Simulation summary

Y$_5$In in P4/mmm, #123 | DFT (r2SCAN) | σ$_{abs}$/V for a small spherical nanoparticle in water at λ = 400–700 nm 18 μm²/μm³ | σ$_{abs}$/V for a small spherical nanoparticle in water at λ = 700–1350 nm 6.0 μm²/μm³
La$_2$Rh$_3$PtGe$_4$ in P$\bar{4}$m2, #115 | DFT (r2SCAN) | σ$_{abs}$/V for a small spherical nanoparticle in water at λ = 400–700 nm 20 μm²/μm³ | σ$_{abs}$/V for a small spherical nanoparticle in water at λ = 700–1350 nm 6.1 μm²/μm³
Y$_6$Ni$_2$Ag in Immm, #71 | DFT (r2SCAN) | σ$_{abs}$/V for a small spherical nanoparticle in water at λ = 400–700 nm 20 μm²/μm³ | σ$_{abs}$/V for a small spherical nanoparticle in water at λ = 700–1350 nm 5.3 μm²/μm³
Sc$_4$GeAs$_3$ in Pm$\bar{3}$m, #221 | DFT (r2SCAN) | σ$_{abs}$/V for a small spherical nanoparticle in water at λ = 400–700 nm 14 μm²/μm³ | σ$_{abs}$/V for a small spherical nanoparticle in water at λ = 700–1350 nm 9.2 μm²/μm³
Ba2Rh5Si4 in Fmmm | DFT (r2SCAN) | σ$_{abs}$/V for a small spherical nanoparticle in water at λ = 400–700 nm 22 μm²/μm³ | σ$_{abs}$/V for a small spherical nanoparticle in water at λ = 700–1350 nm 6.3 μm²/μm³
Pd$_3$Sn$_2$Ge in P2$_1$/m, #11 | DFT (r2SCAN) | σ$_{abs}$/V for a small spherical nanoparticle in water at λ = 400–700 nm 16 μm²/μm³ | σ$_{abs}$/V for a small spherical nanoparticle in water at λ = 700–1350 nm 3.9 μm²/μm³
ScMnRhPd in F-43m | DFT (r2SCAN) | σ$_{abs}$/V for a small spherical nanoparticle in water at λ = 400–700 nm 19 μm²/μm³ | σ$_{abs}$/V for a small spherical nanoparticle in water at λ = 700–1350 nm 6.2 μm²/μm³
SrLaY$_2$Ru in P4/mmm, #123 | DFT (r2SCAN) | σ$_{abs}$/V for a small spherical nanoparticle in water at λ = 400–700 nm 16 μm²/μm³ | σ$_{abs}$/V for a small spherical nanoparticle in water at λ = 700–1350 nm 7.1 μm²/μm³
Hf$_3$CuN in Cmcm, #63 | DFT (r2SCAN) | σ$_{abs}$/V for a small spherical nanoparticle in water at λ = 400–700 nm 19 μm²/μm³ | σ$_{abs}$/V for a small spherical nanoparticle in water at λ = 700–1350 nm 5.6 μm²/μm³
La$_3$Al$_4$ in Immm, #71 | DFT (r2SCAN) | σ$_{abs}$/V for a small spherical nanoparticle in water at λ = 400–700 nm 19 μm²/μm³ | σ$_{abs}$/V for a small spherical nanoparticle in water at λ = 700–1350 nm 5.9 μm²/μm³
Fe8As in I4/mmm | DFT (r2SCAN) | σ$_{abs}$/V for a small spherical nanoparticle in water at λ = 400–700 nm 15 μm²/μm³ | σ$_{abs}$/V for a small spherical nanoparticle in water at λ = 700–1350 nm 4.7 μm²/μm³
La$_4$PSe$_3$ in I4/mmm, #139 | r2SCAN+rVV10 | σ$_{abs}$/V for a small spherical nanoparticle in water at λ = 400–700 nm 15 μm²/μm³ | σ$_{abs}$/V for a small spherical nanoparticle in water at λ = 700–1350 nm 30 μm²/μm³
Mg$_4$PtAu in R$\bar{3}$m, #166 | DFT (r2SCAN) | σ$_{abs}$/V for a small spherical nanoparticle in water at λ = 400–700 nm 18 μm²/μm³ | σ$_{abs}$/V for a small spherical nanoparticle in water at λ = 700–1350 nm 3.5 μm²/μm³
TiV$_4$Mo in F$\bar{4}$3m, #216 | DFT (r2SCAN) | σ$_{abs}$/V for a small spherical nanoparticle in water at λ = 400–700 nm 10 μm²/μm³ | σ$_{abs}$/V for a small spherical nanoparticle in water at λ = 700–1350 nm 2.9 μm²/μm³
TaNb$_2$Sn in Ama2, #40 | DFT (r2SCAN) | σ$_{abs}$/V for a small spherical nanoparticle in water at λ = 400–700 nm 11 μm²/μm³ | σ$_{abs}$/V for a small spherical nanoparticle in water at λ = 700–1350 nm 4.3 μm²/μm³
Sr$_2$PdIn$_3$ in Cm, #8 | DFT (r2SCAN) | σ$_{abs}$/V for a small spherical nanoparticle in water at λ = 400–700 nm 21 μm²/μm³ | σ$_{abs}$/V for a small spherical nanoparticle in water at λ = 700–1350 nm 5.4 μm²/μm³
Ag$_2$AuSb in I4/mmm, #139 | DFT (r2SCAN) | σ$_{abs}$/V for a small spherical nanoparticle in water at λ = 400–700 nm 19 μm²/μm³ | σ$_{abs}$/V for a small spherical nanoparticle in water at λ = 700–1350 nm 2.9 μm²/μm³
Pd5AlSb in P4/mmm | DFT (r2SCAN) | σ$_{abs}$/V for a small spherical nanoparticle in water at λ = 400–700 nm 20 μm²/μm³ | σ$_{abs}$/V for a small spherical nanoparticle in water at λ = 700–1350 nm 4.1 μm²/μm³
Nb$_5$B$_2$S$_2$ in Cmce, #64 | DFT (r2SCAN) | σ$_{abs}$/V for a small spherical nanoparticle in water at λ = 400–700 nm 12 μm²/μm³ | σ$_{abs}$/V for a small spherical nanoparticle in water at λ = 700–1350 nm 5.2 μm²/μm³
Fe$_3$Co$_3$Ni$_2$ in Immm, #71 | DFT (r2SCAN) | σ$_{abs}$/V for a small spherical nanoparticle in water at λ = 400–700 nm 13 μm²/μm³ | σ$_{abs}$/V for a small spherical nanoparticle in water at λ = 700–1350 nm 5.0 μm²/μm³
GdTl3 in Pm-3m | DFT (r2SCAN) | σ$_{abs}$/V for a small spherical nanoparticle in water at λ = 400–700 nm 17 μm²/μm³ | σ$_{abs}$/V for a small spherical nanoparticle in water at λ = 700–1350 nm 3.1 μm²/μm³
Zn$_2$Ga$_3$Sn in Cmcm, #63 | DFT (r2SCAN) | σ$_{abs}$/V for a small spherical nanoparticle in water at λ = 400–700 nm 3.8 μm²/μm³ | σ$_{abs}$/V for a small spherical nanoparticle in water at λ = 700–1350 nm 0.93 μm²/μm³
Sc$_6$RhAs$_2$ in P$\bar{6}$2m, #189 | DFT (r2SCAN) | σ$_{abs}$/V for a small spherical nanoparticle in water at λ = 400–700 nm 17 μm²/μm³ | σ$_{abs}$/V for a small spherical nanoparticle in water at λ = 700–1350 nm 6.0 μm²/μm³
Ti$_2$RhGa$_2$ in P4/mbm, #127 | DFT (r2SCAN) | σ$_{abs}$/V for a small spherical nanoparticle in water at λ = 400–700 nm 12 μm²/μm³ | σ$_{abs}$/V for a small spherical nanoparticle in water at λ = 700–1350 nm 4.8 μm²/μm³